formula  space group  method  calculated min. direct gap [eV]
Tc2Li3O6  C2/m  r²SCAN  0.24